First-principles data

crystal; case; theory; length of the new H-Si bond in the product [Å]
otherwise bare Si(001)-(2×1); "reaction SbH* → Sb* + H* (decomposition of an adsorbed fragment; the group's H moves to a surface Si atom that is two bonds from its site) bridging the two atoms of one dimer (Si and Si), 2.36 nm² surface cell"; r²SCAN+rVV10; 1.49